Within r²SCAN+U fit to orders, low-temperature orthorhombic La2NiO4 is found to have a magnon bandwidth by the fit to orders of 114 meV, a Curie-Weiss temperature by the fit to orders of -507 K, a magnon speed by the fit to orders of 48.2 km/s and a mean-field Néel temperature by the fit to orders of 447 K. Experiment gives La2NiO4 (phase not stated) a Curie-Weiss temperature of -500 K (approximate, from high-temperature Curie-Weiss region above 200 K).

Within r²SCAN+U fit to orders, thallium nickel manganese chloride (Tl2NiMnCl6) in P4/mmm, No. 123 is found to have a magnon bandwidth by the fit to orders of 104 meV, a Curie-Weiss temperature by the fit to orders of -255 K, a magnon speed by the fit to orders of 12.9 km/s and a mean-field Néel temperature by the fit to orders of 336 K.

nickel chromium fluoride (NiCrF6) in R-3, No. 148 was studied in r²SCAN+U fit to orders, where its magnon bandwidth by the fit to orders equals 17 meV and its Curie-Weiss temperature by the fit to orders equals -52 K.

Within r²SCAN fit to orders, ordered Cd0.5Zn0.5Cr2Se4 in F-43m, No. 216 is found to have a magnon bandwidth by the fit to orders of 67 meV, a Curie-Weiss temperature by the fit to orders of 247 K and a spin-wave stiffness by the fit to orders of 40 meV Å².

V3O5F in Pc was studied in r²SCAN+U+rVV10 fit to orders, where its magnon bandwidth by the fit to orders equals 210 meV, its Curie-Weiss temperature by the fit to orders equals 200 K and its spin-wave stiffness by the fit to orders equals 147 meV Å².

Within r²SCAN+U fit to orders, nickel cobalt fluoride (NiCoF6) in C2/m, No. 12 is found to have a magnon bandwidth by the fit to orders of 115 meV, a Curie-Weiss temperature by the fit to orders of -200 K, a magnon speed by the fit to orders of 23.3 km/s and a mean-field Néel temperature by the fit to orders of 332 K.

cubic CsMnCl3 was studied in r²SCAN+U fit to orders, where its magnon bandwidth by the fit to orders equals 11 meV, its Curie-Weiss temperature by the fit to orders equals -133 K, its magnon speed by the fit to orders equals 4.9 km/s and its mean-field Néel temperature by the fit to orders equals 106 K. When CsMnCl3 (trigonal, R-3m) is measured, the Curie-Weiss temperature is -145 K.

calcium manganese fluoride (CaMnF5) in C2/c, No. 15 was studied in r²SCAN+U fit to orders, where its magnon bandwidth by the fit to orders equals 11 meV, its Curie-Weiss temperature by the fit to orders equals -82 K, its magnon speed by the fit to orders equals 6.4 km/s and its mean-field Néel temperature by the fit to orders equals 84 K.

LiCoF4 in P21/c was studied in r²SCAN+U fit to orders, where its magnon bandwidth by the fit to orders equals 29 meV, its Curie-Weiss temperature by the fit to orders equals -222 K, its magnon speed by the fit to orders equals 12.0 km/s and its mean-field Néel temperature by the fit to orders equals 221 K.

Within r²SCAN+U fit to orders, cobalt fluoride (CoF3) in Pbam, No. 55 is found to have a magnon bandwidth by the fit to orders of 99 meV, a Curie-Weiss temperature by the fit to orders of -837 K, a magnon speed by the fit to orders of 34.6 km/s and a mean-field Néel temperature by the fit to orders of 760 K.